First-principles data

| compound | symmetry | functional | K_0 [GPa] |
|---|---|---|---|
| InSn3Se4 | No. 123 | PBEsol | 56 |
| Ca2Y4Au4ZnAgIn6 | Imm2 | PET-MAD-S 1.6 (machine-learned potential) | 69 |
| MgZn2S2Te | No. 44 | PBEsol | 60 |
| Mg2Cd2S3Te | R3m | MACE-MPA-0 (machine-learned potential) | 46 |
| Sn2PbCdTe4 | No. 65 | PBEsol | 49 |
| Pt2NiCu3 | No. 141 | PBEsol | 218 |
| Sr2TiO3F2 | No. 129 | PBEsol | 97 |
| Sn3PtS8 | No. 10 | SevenNet-l3i5+D3(BJ) (machine-learned potential) | 41 |